First-principles data

Crystal & Space group & System & Functional & Remark & Result \\
\hline
Sr$_4$GaBi(001) slab & C2/c & 12.3 Å thick & PBEsol & - & surface energy 0.50 J/m2 \\
TiV$_3$ & Cmcm & - & MEAM (force field) & doubtful: it relaxed to a cell whose proportions differ from the given one's by over 8% & shear modulus (Hill average) 85.75 GPa; Young's modulus (Hill average) 215.2 GPa; Poisson's ratio (Hill average) 0.255; longitudinal speed of sound in a polycrystal 6.819 km/s; transverse speed of sound in a polycrystal 3.910 km/s; elastic Debye temperature 526.1 K \\
SrCaY4S8 & R3m & neutral Y vacancy (4-fold site), 28-atom cell & r2SCAN+rVV10 & doubtful: the cells may differ in a second way, such as a distortion that only some of them made, so their differences needn't come from the stated change & computed widest gap near the Fermi level 1.826 eV; computed gap between filled and empty levels 0.459 eV \\
Mo$_4$Cr$_9$ & R$\bar{3}$m & - & PET-OMat-S (machine-learned potential) & - & elastic constant C44 52.35 GPa; highest zone-centre vibration of the computed cell 385.1 cm⁻¹; Poisson's ratio (Hill average) 0.375; longitudinal speed of sound in a polycrystal 6.059 km/s; transverse speed of sound in a polycrystal 2.710 km/s; elastic Debye temperature 386.9 K \\
KNa$_4$I$_5$(100) slab & Immm & 9.2 Å thick & r2SCAN+D3(BJ)-ATM & - & surface energy 0.29 J/m2 \\
MgRh$_2$Zn$_3$Si$_2$ & P3m1 & neutral missing Zn atom (V$_{\mathrm{Zn}}$) (next to 4 Rh, 3 Si and 4 Zn), 32-atom simulation cell, with respect to the elemental phases & r2SCAN & - & formation energy 1.44 eV \\
KNOF$_2$(100) slab & Pnma & 3.4 Å thick & r2SCAN & - & mean distance to the nearest neighbour 1.707 Å; distance between the film's outermost nuclei 2.220 Å; shortest distance between two atoms 1.134 Å \\
NbW$_3$S$_3$Se$_5$ & P3m1 & neutral antisite Nb on the W sublattice (Nb$_{\mathrm{W}}$) (site 3 of 3), 36-atom simulation cell, with respect to the elemental phases & HSE06 & doubtful: it includes the strain energy of another functional's geometry & formation energy -0.88 eV \\
LaScNi$_2$Ga$_2$(10$\bar{1}$0) slab & P$\bar{3}$m1 & 3.7 Å thick & r2SCAN & - & mean distance to the nearest neighbour 2.511 Å; distance between the film's outermost nuclei 2.929 Å; shortest distance between two atoms 2.308 Å \\
GaAl2P3 & Pm & S substituting for P (site 4 of 6), 1 in 12 & r2SCAN & - & computed widest gap near the Fermi level 1.716 eV; computed gap between filled and empty levels 0.000 eV \\
Hf$_2$CSe MAX phase & - & neutral antisite Se on the C sublattice (Se$_{\mathrm{C}}$), 32 atoms per supercell & HSE06 & - & density of states within about 0.4 eV of the Fermi level 0.242 states/eV per atom \\
La$_8$AsP$_2$NS$_3$ & C2/m & - & r2SCAN & - & mean distance from P to its 6 nearest neighbours 2.949 Å; mean distance from As to its 6 nearest neighbours 2.987 Å \\
SnHgCs2Te4 & No. 121 & - & r2SCAN+D3(BJ) & - & volume 39.2 Å³/atom \\
NbMoSSe$_3$ & Pmm2 & neutral antisite Mo on the Nb sublattice (Mo$_{\mathrm{Nb}}$) (next to 6 Se), 24-atom simulation cell, with respect to the elemental phases & r2SCAN+D3(BJ) & - & formation energy 0.63 eV \\
ScHf$_4$N$_5$ & R$\bar{3}$m & neutral missing Hf atom (V$_{\mathrm{Hf}}$) (site 1 of 2), 30-atom simulation cell, with respect to the elemental phases & r2SCAN & - & formation energy 1.75 eV \\
Mg$_2$AsPO$_7$ & Cm & neutral missing O atom (V$_{\mathrm{O}}$) (site 5 of 5), 55-atom simulation cell, with respect to the elemental phases & HSE06 & - & formation energy 2.39 eV \\